We ran r2SCAN+rVV10 on cubic BaCl2 and found that its bulk over shear modulus is 2.57, its longitudinal sound speed is 3.83 km/s, its transverse sound speed is 1.94 km/s, its mean sound speed is 2.17 km/s, its Debye temperature is 203 K and its minimum lattice thermal conductivity is 0.42 W/(m K).